Calculated properties

LDA run on CdSc2SnO6 [P-6m2] finished: volume = 12.8 Å³/atom